DFT results

[DFT-r2SCAN] O vacancy in the vicinity of the a-In2O3/a-HfO2 interface, 2.6 Å into the amorphous In2O3 from interface 2, total charge 0, reaction: the O vacancy + H2 → 2 H on its cations (remark: one path at one site in one model; may include a change elsewhere in the stack; only H's modes are counted; not checked against measurements): zero-point energy contribution to the forward reaction barrier for hydrogen (¹H) = -0.141 eV, ΔE_ZPE‡ (forward, D) = -0.100 eV, zero-point energy correction to the reverse barrier for hydrogen = -0.078 eV, ΔE_ZPE,rev (D) = -0.055 eV, zero-point energy of the products minus that of the reactants, with hydrogen = -0.064 eV, ZPE correction to ΔE_rxn with D in place of H = -0.045 eV
[DFT-r2SCAN] near-interfacial regular Si-O bond in model 2 of the amorphous SiO2/InGaZnO4 stack, both layers being amorphous, 0.8 Å into the amorphous SiO2 from interface 2, total charge 0, reaction: Si-O + H2 → Si-H + H-O (remark: one path at one site in one model; more than one step, with one saddle converged; only H's modes are counted, with one too many at the saddle; not checked against measurements): zero-point energy contribution to the forward reaction barrier for hydrogen (¹H) = 0.097 eV, ΔE_ZPE‡ (forward, D) = 0.069 eV, zero-point energy correction to the reverse barrier for hydrogen = -0.046 eV, ΔE_ZPE,rev (D) = -0.033 eV, zero-point energy of the products minus that of the reactants, with hydrogen = 0.143 eV, ZPE correction to ΔE_rxn with D in place of H = 0.101 eV
[DFT-r2SCAN] O vacancy in the vicinity of the a-InGaZn4O7/a-Al2O3 interface, 1.9 Å into the amorphous Al2O3 from interface 1, total charge +1, reaction: H in the O vacancy → the vacancy + H on a nearby anion (remark: one path at one site in one model; may include a change elsewhere in the stack; the products have a lower arrangement; only H's modes are counted; not checked against measurements): zero-point energy contribution to the forward reaction barrier for hydrogen (¹H) = -0.094 eV, ΔE_ZPE‡ (forward, D) = -0.066 eV, zero-point energy correction to the reverse barrier for hydrogen = -0.225 eV, ΔE_ZPE,rev (D) = -0.159 eV, zero-point energy of the products minus that of the reactants, with hydrogen = 0.131 eV, ZPE correction to ΔE_rxn with D in place of H = 0.093 eV
[DFT-r2SCAN] O vacancy near the interface of HfO2 on SiO2 on Si(001), 1.1 Å into the amorphous HfO2 from interface 2, the first interface of SiO2 with HfO2, total charge 0, reaction: the O vacancy + H2 → 2 H on its cations (remark: one path at one site in one model; the start was held apart, and is no minimum; the H2 is bound to the site; a doubtful saddle; no saddle lies above both ends; only H's modes are counted; not checked against measurements): zero-point energy contribution to the forward reaction barrier for hydrogen (¹H) = 0.000 eV, ΔE_ZPE‡ (forward, D) = 0.000 eV, zero-point energy correction to the reverse barrier for hydrogen = -0.012 eV, ΔE_ZPE,rev (D) = -0.009 eV, zero-point energy of the products minus that of the reactants, with hydrogen = 0.012 eV, ZPE correction to ΔE_rxn with D in place of H = 0.009 eV
[DFT-r2SCAN] dangling bond of N3≡Ga• type near the Si3N4 interface with both polar faces of Al0.25Ga0.75N, 0.6 Å into the Al0.25Ga0.75N from interface 1, the metal face, (0001), of Al0.25Ga0.75N against Si3N4, total charge +1, reaction: Ga-H + H on an anion → bare Ga + H2 (remark: one path at one site in one model; only H's modes are counted; not checked against measurements): zero-point energy contribution to the forward reaction barrier for hydrogen (¹H) = -0.134 eV, ΔE_ZPE‡ (forward, D) = -0.095 eV, zero-point energy correction to the reverse barrier for hydrogen = -0.017 eV, ΔE_ZPE,rev (D) = -0.012 eV, zero-point energy of the products minus that of the reactants, with hydrogen = -0.116 eV, ZPE correction to ΔE_rxn with D in place of H = -0.082 eV
[DFT-r2SCAN] an O vacancy near the interface of SiO2 on Si(001) (model 2), 1.4 Å into the Si from interface 1, total charge 0, reaction: Si-Si + NH3 → Si-NH2 + H-Si (remark: one path at one site in one model; the bonds that change differ from those named; may include a change elsewhere in the stack; only H's modes are counted, with one too many at the saddle; not checked against measurements): zero-point energy contribution to the forward reaction barrier for hydrogen (¹H) = -0.195 eV, ΔE_ZPE‡ (forward, D) = -0.138 eV, zero-point energy correction to the reverse barrier for hydrogen = -0.053 eV, ΔE_ZPE,rev (D) = -0.038 eV, zero-point energy of the products minus that of the reactants, with hydrogen = -0.141 eV, ZPE correction to ΔE_rxn with D in place of H = -0.100 eV
[DFT-r2SCAN] Si dangling bond (backed by three O) near the interface of nitrided SiO2 on Si0.75Ge0.25(110) strained to Si, 6.1 Å into the amorphous SiO2 from interface 1, total charge 0, reaction: Si• + H2 → Si-H + H (remark: one path at one site in one model; only H's modes are counted; the same calculation in HSE06 missed its lab check): zero-point energy contribution to the forward reaction barrier for hydrogen (¹H) = -0.116 eV, ΔE_ZPE‡ (forward, D) = -0.082 eV, zero-point energy correction to the reverse barrier for hydrogen = -0.059 eV, ΔE_ZPE,rev (D) = -0.041 eV, zero-point energy of the products minus that of the reactants, with hydrogen = -0.057 eV, ZPE correction to ΔE_rxn with D in place of H = -0.040 eV
[DFT-r2SCAN] Ge3≡Ge• dangling bond near the GeO2/Ge(001) interface, 1.5 Å into the Ge from interface 2, total charge 0, reaction: Ge• + HF → Ge-F + H (remark: one path at one site in one model; the released atom ends up bonded, not free; more than one step, with one saddle converged; the reactants have a lower arrangement; only H's modes are counted, with one too many at the saddle; not checked against measurements): zero-point energy contribution to the forward reaction barrier for hydrogen (¹H) = -0.108 eV, ΔE_ZPE‡ (forward, D) = -0.077 eV, zero-point energy correction to the reverse barrier for hydrogen = 0.033 eV, ΔE_ZPE,rev (D) = 0.023 eV, zero-point energy of the products minus that of the reactants, with hydrogen = -0.141 eV, ZPE correction to ΔE_rxn with D in place of H = -0.100 eV
[DFT-r2SCAN] dangling bond of N3≡Ga• type near the Al0.25Ga0.75N(0001)/Al2O3 interface, 0.9 Å into the Al0.25Ga0.75N from interface 1, the Ga face, (0001), of Al0.25Ga0.75N against Al2O3, total charge 0, reaction: Ga• + HCl → Ga-Cl + H (remark: one path at one site in one model; the released atom ends up bonded, not free; only H's modes are counted; not checked against measurements): zero-point energy contribution to the forward reaction barrier for hydrogen (¹H) = -0.055 eV, ΔE_ZPE‡ (forward, D) = -0.039 eV, zero-point energy correction to the reverse barrier for hydrogen = 0.087 eV, ΔE_ZPE,rev (D) = 0.061 eV, zero-point energy of the products minus that of the reactants, with hydrogen = -0.142 eV, ZPE correction to ΔE_rxn with D in place of H = -0.100 eV
[DFT-r2SCAN] O vacancy in the vicinity of the a-InGa3Zn2O8/a-HfO2 interface, 0.2 Å into the amorphous HfO2 from interface 1, total charge +2, reaction: H in the O vacancy + H on a nearby anion → the vacancy + H2 (remark: one path at one site in one model; the reactants have a lower arrangement; the products have a lower arrangement; only H's modes are counted; not checked against measurements): zero-point energy contribution to the forward reaction barrier for hydrogen (¹H) = -0.097 eV, ΔE_ZPE‡ (forward, D) = -0.068 eV, zero-point energy correction to the reverse barrier for hydrogen = -0.039 eV, ΔE_ZPE,rev (D) = -0.028 eV, zero-point energy of the products minus that of the reactants, with hydrogen = -0.058 eV, ZPE correction to ΔE_rxn with D in place of H = -0.041 eV
[DFT-r2SCAN] O vacancy in the vicinity of the a-InGaZn4O7/a-HfO2 interface, 0.6 Å into the amorphous InGaZn4O7 from interface 1, total charge 0, reaction: the O vacancy + H2 → 2 H on its cations (remark: one path at one site in one model; the H2 is bound to the site; the reactants have a lower arrangement; the products have a lower arrangement; only H's modes are counted, with one too many at the saddle; not checked against measurements): zero-point energy contribution to the forward reaction barrier for hydrogen (¹H) = -0.079 eV, ΔE_ZPE‡ (forward, D) = -0.056 eV, zero-point energy correction to the reverse barrier for hydrogen = -0.054 eV, ΔE_ZPE,rev (D) = -0.038 eV, zero-point energy of the products minus that of the reactants, with hydrogen = -0.025 eV, ZPE correction to ΔE_rxn with D in place of H = -0.018 eV
[DFT-r2SCAN] vacant O site near the interface of SiO2 on 4H-SiC (0001) and (000-1), 0.9 Å into the amorphous SiO2 from interface 1, the Si face, (0001), of 4H-SiC against SiO2, total charge +1, reaction: Si-H-Si → Si-Si + H on a nearby anion (remark: one path at one site in one model; the products have a lower arrangement; only H's modes are counted; not checked against measurements): zero-point energy contribution to the forward reaction barrier for hydrogen (¹H) = -0.073 eV, ΔE_ZPE‡ (forward, D) = -0.052 eV, zero-point energy correction to the reverse barrier for hydrogen = -0.138 eV, ΔE_ZPE,rev (D) = -0.098 eV, zero-point energy of the products minus that of the reactants, with hydrogen = 0.065 eV, ZPE correction to ΔE_rxn with D in place of H = 0.046 eV
[DFT-r2SCAN] an O vacancy near the interface of Si4O5N2 on Si(001), 0.3 Å into the amorphous Si4O5N2 from interface 1, total charge 0, reaction: Si-Si + HF → Si-F + H-Si (remark: one path at one site in one model; the reactants have a lower arrangement; only H's modes are counted; not checked against measurements): zero-point energy contribution to the forward reaction barrier for hydrogen (¹H) = -0.108 eV, ΔE_ZPE‡ (forward, D) = -0.077 eV, zero-point energy correction to the reverse barrier for hydrogen = -0.091 eV, ΔE_ZPE,rev (D) = -0.064 eV, zero-point energy of the products minus that of the reactants, with hydrogen = -0.018 eV, ZPE correction to ΔE_rxn with D in place of H = -0.012 eV
[DFT-r2SCAN] O-vacancy defect near the Hf0.5Zr0.5O2(100) (orthorhombic)/SiO2 (amorphous) interface, 5.0 Å into the amorphous SiO2 from interface 1, total charge 0, reaction: Si-Si + a free H atom → Si• + H-Si, or a bridge of H (remark: one path at one site in one model; may include a change elsewhere in the stack; the start is hardly a minimum; only H's modes are counted; not checked against measurements): zero-point energy contribution to the forward reaction barrier for hydrogen (¹H) = -0.001 eV, ΔE_ZPE‡ (forward, D) = -0.001 eV, zero-point energy correction to the reverse barrier for hydrogen = -0.210 eV, ΔE_ZPE,rev (D) = -0.148 eV, zero-point energy of the products minus that of the reactants, with hydrogen = 0.209 eV, ZPE correction to ΔE_rxn with D in place of H = 0.148 eV
[DFT-r2SCAN] oxygen vacancy near the Al2O3/GaN(0001) interface, 1.1 Å into the amorphous Al2O3 from interface 2, the N face, (000-1), of GaN against Al2O3, total charge 0, reaction: among the atoms of the O vacancy + H2, a step that breaks O-Al, Al-O, Al-Al, Al-H and O-H and forms Al-O, Al-H, Al-H, Al-O, Al-H, Al-O and Al-H (remark: one path at one site in one model; a more direct path may be much lower; the start differs between HSE06 and r2SCAN; only H's modes are counted; not checked against measurements): zero-point energy contribution to the forward reaction barrier for hydrogen (¹H) = -0.102 eV, ΔE_ZPE‡ (forward, D) = -0.072 eV, zero-point energy correction to the reverse barrier for hydrogen = -0.047 eV, ΔE_ZPE,rev (D) = -0.034 eV, zero-point energy of the products minus that of the reactants, with hydrogen = -0.054 eV, ZPE correction to ΔE_rxn with D in place of H = -0.038 eV
[DFT-r2SCAN] an As dangling bond (backed by one Al, one Ga and one In) near the interface of Al2O3 on As-terminated In0.5Ga0.5As(001), 1.0 Å into the In0.5Ga0.5As from interface 2, the lower As-terminated (001) face of In0.5Ga0.5As against Al2O3, total charge 0, reaction: As-H + H2O → As-OH + H2 (remark: one path at one site in one model; an end point may not be fully relaxed; the end is hardly a minimum; more than one step, with one saddle converged; the path dips below its start; only H's modes are counted, with one too many at the saddle; not checked against measurements): zero-point energy contribution to the forward reaction barrier for hydrogen (¹H) = -0.096 eV, ΔE_ZPE‡ (forward, D) = -0.068 eV, zero-point energy correction to the reverse barrier for hydrogen = 0.006 eV, ΔE_ZPE,rev (D) = 0.004 eV, zero-point energy of the products minus that of the reactants, with hydrogen = -0.102 eV, ZPE correction to ΔE_rxn with D in place of H = -0.072 eV
[DFT-r2SCAN] near-interfacial In DB backed by one O and two As in the HfO2/InAs(001) heterostructure (In-terminated substrate), 0.3 Å into the InAs from interface 1, the upper cation-terminated (001) face of InAs against HfO2, total charge 0, reaction: In• + H2O → In-OH + H (remark: one path at one site in one model; the released atom ends up bonded, not free; an end point may not be fully relaxed; more than one step, with one saddle converged; only H's modes are counted; not checked against measurements): zero-point energy contribution to the forward reaction barrier for hydrogen (¹H) = -0.201 eV, ΔE_ZPE‡ (forward, D) = -0.142 eV, zero-point energy correction to the reverse barrier for hydrogen = -0.072 eV, ΔE_ZPE,rev (D) = -0.051 eV, zero-point energy of the products minus that of the reactants, with hydrogen = -0.129 eV, ZPE correction to ΔE_rxn with D in place of H = -0.091 eV
[DFT-r2SCAN] near-interface regular oxygen atom, a-HfO2 on a-InGaZnO4, 4.0 Å into the amorphous InGaZnO4 from interface 1, total charge +1, reaction: O-H → H on another O, sought towards the channel's middle (remark: one path at one site in one model; may include a change elsewhere in the stack; the start is hardly a minimum; the reactants have a lower arrangement; the start differs between HSE06 and r2SCAN; only H's modes are counted, with one too many at the saddle; not checked against measurements): zero-point energy contribution to the forward reaction barrier for hydrogen (¹H) = -0.038 eV, ΔE_ZPE‡ (forward, D) = -0.027 eV, zero-point energy correction to the reverse barrier for hydrogen = -0.082 eV, ΔE_ZPE,rev (D) = -0.058 eV, zero-point energy of the products minus that of the reactants, with hydrogen = 0.044 eV, ZPE correction to ΔE_rxn with D in place of H = 0.031 eV
[DFT-r2SCAN] near-interface Si dangling bond (back bonds: 2 Si, 1 O) in Al2O3 on Si(001), 0.6 Å into the Si from interface 1, the upper (001) face of Si against Al2O3, total charge 0, reaction: Si-H + H′2 → Si-H′ + HH′ (remark: one path at one site in one model; only H's modes are counted; the same calculation in HSE06 missed its lab check): zero-point energy contribution to the forward reaction barrier for hydrogen (¹H) = -0.022 eV, ΔE_ZPE‡ (forward, D) = -0.015 eV, zero-point energy correction to the reverse barrier for hydrogen = -0.021 eV, ΔE_ZPE,rev (D) = -0.015 eV, zero-point energy of the products minus that of the reactants, with hydrogen = 0.000 eV, ZPE correction to ΔE_rxn with D in place of H = 0.000 eV
[DFT-r2SCAN] three-Ga-backed N dangling-bond trap near Si3N4 on polar-face GaN, 0.9 Å into the GaN from interface 2, the N face, (000-1), of GaN against Si3N4, total charge +1, reaction: N-H + H on an anion → bare N + H2 (remark: one path at one site in one model; an end point may not be fully relaxed; the end is hardly a minimum; more than one step, with one saddle converged; the path dips below its start; only H's modes are counted; not checked against measurements): zero-point energy contribution to the forward reaction barrier for hydrogen (¹H) = -0.243 eV, ΔE_ZPE‡ (forward, D) = -0.172 eV, zero-point energy correction to the reverse barrier for hydrogen = -0.018 eV, ΔE_ZPE,rev (D) = -0.013 eV, zero-point energy of the products minus that of the reactants, with hydrogen = -0.225 eV, ZPE correction to ΔE_rxn with D in place of H = -0.159 eV
[DFT-r2SCAN] O vacancy in the vicinity of the a-InGaZnO4/a-Al2O3 interface, 5.1 Å into the amorphous Al2O3 from interface 2, total charge +1, reaction: H in the O vacancy → the vacancy + H on a nearby anion (remark: one path at one site in one model; only H's modes are counted; not checked against measurements): zero-point energy contribution to the forward reaction barrier for hydrogen (¹H) = -0.086 eV, ΔE_ZPE‡ (forward, D) = -0.061 eV, zero-point energy correction to the reverse barrier for hydrogen = -0.165 eV, ΔE_ZPE,rev (D) = -0.117 eV, zero-point energy of the products minus that of the reactants, with hydrogen = 0.079 eV, ZPE correction to ΔE_rxn with D in place of H = 0.056 eV
[DFT-r2SCAN] O-vacancy defect near the HfO2(100) (orthorhombic)/SiO2 (amorphous) interface, 0.3 Å into the orthorhombic HfO2 from interface 1, total charge +1, reaction: H in the O vacancy → the vacancy + H on a nearby anion (remark: one path at one site in one model; only H's modes are counted; not checked against measurements): zero-point energy contribution to the forward reaction barrier for hydrogen (¹H) = -0.112 eV, ΔE_ZPE‡ (forward, D) = -0.079 eV, zero-point energy correction to the reverse barrier for hydrogen = -0.170 eV, ΔE_ZPE,rev (D) = -0.120 eV, zero-point energy of the products minus that of the reactants, with hydrogen = 0.058 eV, ZPE correction to ΔE_rxn with D in place of H = 0.041 eV
[DFT-r2SCAN] an O vacancy near the interface of amorphous HfO2 on amorphous Al2O3, 5.0 Å into the amorphous Al2O3 from interface 1, total charge 0, reaction: the O vacancy + H2 → 2 H on its cations (remark: one path at one site in one model; may include a change elsewhere in the stack; only H's modes are counted, with one too many at the saddle; not checked against measurements): zero-point energy contribution to the forward reaction barrier for hydrogen (¹H) = -0.077 eV, ΔE_ZPE‡ (forward, D) = -0.054 eV, zero-point energy correction to the reverse barrier for hydrogen = -0.167 eV, ΔE_ZPE,rev (D) = -0.118 eV, zero-point energy of the products minus that of the reactants, with hydrogen = 0.091 eV, ZPE correction to ΔE_rxn with D in place of H = 0.064 eV
[DFT-r2SCAN] Si• with Ge, O and Si back bonds near the interface of HfO2/SiO2 on Si0.75Ge0.25(001) coherently strained to Si, 0.6 Å into the Si0.75Ge0.25 from interface 1, the upper (001) face of Si0.75Ge0.25 against SiO2, total charge 0, reaction: Si• + H2 → Si-H + H (remark: one path at one site in one model; the released atom ends up bonded, not free; only H's modes are counted; the same calculation in HSE06 missed its lab check): zero-point energy contribution to the forward reaction barrier for hydrogen (¹H) = -0.102 eV, ΔE_ZPE‡ (forward, D) = -0.072 eV, zero-point energy correction to the reverse barrier for hydrogen = -0.156 eV, ΔE_ZPE,rev (D) = -0.110 eV, zero-point energy of the products minus that of the reactants, with hydrogen = 0.054 eV, ZPE correction to ΔE_rxn with D in place of H = 0.038 eV
[DFT-r2SCAN] dangling bond of As3≡Ga• type near the GaAs(110)/HfO2 interface, 1.0 Å into the GaAs from interface 2, the lower (110) face of GaAs against HfO2, total charge +1, reaction: Ga-H + H on an anion → bare Ga + H2 (remark: one path at one site in one model; the reactants have a lower arrangement; only H's modes are counted; not checked against measurements): zero-point energy contribution to the forward reaction barrier for hydrogen (¹H) = -0.089 eV, ΔE_ZPE‡ (forward, D) = -0.063 eV, zero-point energy correction to the reverse barrier for hydrogen = 0.008 eV, ΔE_ZPE,rev (D) = 0.006 eV, zero-point energy of the products minus that of the reactants, with hydrogen = -0.097 eV, ZPE correction to ΔE_rxn with D in place of H = -0.069 eV
[r²SCAN+rVV10] V_O near the interface of amorphous HfO2 deposited on monolayer MoS2, 1.1 Å into the amorphous HfO2 from interface 1, total charge 0, reaction: the O vacancy + H2 → 2 H on its cations (remark: one path at one site in one model; the path may cross electronic states; only H's modes are counted, with one too many at the saddle; not checked against measurements): zero-point energy contribution to the forward reaction barrier for hydrogen (¹H) = -0.049 eV, ΔE_ZPE‡ (forward, D) = -0.035 eV, zero-point energy correction to the reverse barrier for hydrogen = 0.009 eV, ΔE_ZPE,rev (D) = 0.006 eV, zero-point energy of the products minus that of the reactants, with hydrogen = -0.058 eV, ZPE correction to ΔE_rxn with D in place of H = -0.041 eV
[DFT-r2SCAN] near-interface regular oxygen atom, a-Al2O3 on a-In3GaZn2O8, 1.1 Å into the amorphous In3GaZn2O8 from interface 1, total charge +1, reaction: O-H → H on another O, sought towards the channel's middle (remark: one path at one site in one model; may include a change elsewhere in the stack; only H's modes are counted; not checked against measurements): zero-point energy contribution to the forward reaction barrier for hydrogen (¹H) = -0.131 eV, ΔE_ZPE‡ (forward, D) = -0.092 eV, zero-point energy correction to the reverse barrier for hydrogen = -0.132 eV, ΔE_ZPE,rev (D) = -0.094 eV, zero-point energy of the products minus that of the reactants, with hydrogen = 0.002 eV, ZPE correction to ΔE_rxn with D in place of H = 0.001 eV
[r²SCAN+rVV10] an O vacancy near the interface of amorphous HfO2 on monolayer WS2, 1.1 Å into the amorphous HfO2 from interface 1, total charge +1, reaction: H in the O vacancy → the vacancy + H on a nearby anion (remark: one path at one site in one model; a lower spin state wasn't relaxed; only H's modes are counted; not checked against measurements): zero-point energy contribution to the forward reaction barrier for hydrogen (¹H) = -0.004 eV, ΔE_ZPE‡ (forward, D) = -0.003 eV, zero-point energy correction to the reverse barrier for hydrogen = -0.111 eV, ΔE_ZPE,rev (D) = -0.078 eV, zero-point energy of the products minus that of the reactants, with hydrogen = 0.107 eV, ZPE correction to ΔE_rxn with D in place of H = 0.075 eV
[DFT-r2SCAN] near-interface regular oxygen atom, a-HfO2 on a-In3GaZn2O8, 1.7 Å into the amorphous In3GaZn2O8 from interface 1, total charge +1, reaction: O-H → H on another O, sought towards the channel's middle (remark: one path at one site in one model; the products have a lower arrangement; only H's modes are counted; not checked against measurements): zero-point energy contribution to the forward reaction barrier for hydrogen (¹H) = -0.118 eV, ΔE_ZPE‡ (forward, D) = -0.083 eV, zero-point energy correction to the reverse barrier for hydrogen = -0.145 eV, ΔE_ZPE,rev (D) = -0.103 eV, zero-point energy of the products minus that of the reactants, with hydrogen = 0.028 eV, ZPE correction to ΔE_rxn with D in place of H = 0.019 eV
[r²SCAN+rVV10] an O dangling bond (backed by one Hf) near the interface of amorphous HfO2 on monolayer WSe2, 1.2 Å into the amorphous HfO2 from interface 1, total charge 0, reaction: O-H + H′2 → O-H′ + HH′ (remark: one path at one site in one model; more than one step, with one saddle converged; only H's modes are counted; not checked against measurements): zero-point energy contribution to the forward reaction barrier for hydrogen (¹H) = 0.077 eV, ΔE_ZPE‡ (forward, D) = 0.055 eV, zero-point energy correction to the reverse barrier for hydrogen = 0.076 eV, ΔE_ZPE,rev (D) = 0.054 eV, zero-point energy of the products minus that of the reactants, with hydrogen = 0.001 eV, ZPE correction to ΔE_rxn with D in place of H = 0.000 eV
[DFT-r2SCAN] a Ga dangling bond (backed by three N) near the interface of SiO2 on the polar faces of GaN, 0.7 Å into the GaN from interface 1, the Ga face, (0001), of GaN against SiO2, total charge +1, reaction: Ga-H + H on an anion → bare Ga + H2 (remark: one path at one site in one model; only H's modes are counted, with one too many at the saddle; not checked against measurements): zero-point energy contribution to the forward reaction barrier for hydrogen (¹H) = -0.093 eV, ΔE_ZPE‡ (forward, D) = -0.066 eV, zero-point energy correction to the reverse barrier for hydrogen = -0.016 eV, ΔE_ZPE,rev (D) = -0.011 eV, zero-point energy of the products minus that of the reactants, with hydrogen = -0.077 eV, ZPE correction to ΔE_rxn with D in place of H = -0.054 eV
[DFT-r2SCAN] dangling bond on a Ga atom back-bonded to two As and one O, near the interface between Al2O3 and GaAs(001) terminated by Ga, 0.8 Å into the GaAs from interface 1, the upper cation-terminated (001) face of GaAs against Al2O3, total charge +1, reaction: Ga-H + H in a bond of the channel → bare Ga + H2 (remark: one path at one site in one model; the bonds that change differ from those named; the reactants have a lower arrangement; only H's modes are counted; not checked against measurements): zero-point energy contribution to the forward reaction barrier for hydrogen (¹H) = -0.099 eV, ΔE_ZPE‡ (forward, D) = -0.070 eV, zero-point energy correction to the reverse barrier for hydrogen = -0.117 eV, ΔE_ZPE,rev (D) = -0.083 eV, zero-point energy of the products minus that of the reactants, with hydrogen = 0.018 eV, ZPE correction to ΔE_rxn with D in place of H = 0.013 eV